Simulation summary

According to r2SCAN, an O atom (bonded to 4 In; 2.80 Å from the defect) at an O vacancy holding two H (charge +2; as one H on metal and a hydroxyl; the missing O was bonded to 4 In; nearest metals In at 2.2 Å, In at 2.2 Å, In at 2.2 Å, In at 2.7 Å and In at 3.8 Å) in amorphous In-Ga mixed oxide with a molar In-to-Ga ratio of 3:1 (remark: such values missed their lab check; a learned potential made the glass) has a C_Q(¹⁷O) of 1.45 MHz and a quadrupolar asymmetry of 0.34. According to r²SCAN-D4//ωB97X-D3(BJ), the gas-phase dissociative ionization e⁻ + TeMePh → TeMe + Ph⁺ + 2 e⁻ (remark: not checked against measurements) has a thermochemical onset at 0 K of 10.73 eV.